First-principles data

SnB2O4 in Pbcn by HSE06 -> calculated band gap 3.35 eV
WHf2Si2 in P4/mbm by r2SCAN -> bulk modulus 192 GPa
CaSi7N10 in Pc by r2SCAN -> magnetic moment 0.00 μB/atom
(010) Be4PoTe3 surface in Pmn2_1 by r2SCAN+rVV10 -> ionization potential 5.21 eV
K2Ca2(SO4)3 in P212121 by r2SCAN -> bulk modulus 28 GPa
ZnCs4Se3 in P2_13 by r2SCAN+rVV10 -> formation energy -1.26 eV/atom
MoNb2Na2O6 in C222_1 by G0W0 with spin-orbit coupling -> calculated band gap 2.06 eV
HgMnHf in P4/nmm by r2SCAN -> density 12.73 g/cm³, cohesive energy 3.42 eV/atom, states at Fermi level 0.418 per eV per atom
TiTaP3O12 in R-3 by r2SCAN -> volume 13.9 Å³/atom
Ag2BeSnSe4 in I-4 by r2SCAN+rVV10 -> volume 24.1 Å³/atom
SnPd7Si2 in I4/mmm by r2SCAN -> formation energy -0.62 eV/atom
(111) Sn2Ta surface in Fddd by PBEsol -> surface energy 1.37 J/m2
Be2GaSi2N5 in Cc by HSE06 -> calculated least direct gap 6.32 eV
(100) rock salt EuO surface by r2SCAN (remark: on (100), N next to Eu, H to Eu and O) -> barrier to splitting gaseous NH3 in r2SCAN 0.03 eV, barrier to splitting adsorbed NH3 in r2SCAN 0.64 eV, transition-state energy for splitting NH3 in r2SCAN 0.03 eV
La2SiO2N2 in Pnma by r2SCAN -> volume 14.3 Å³/atom
BiSbTe3 in P2/m by r2SCAN+rVV10 -> shear modulus 19 GPa, Young's modulus 47 GPa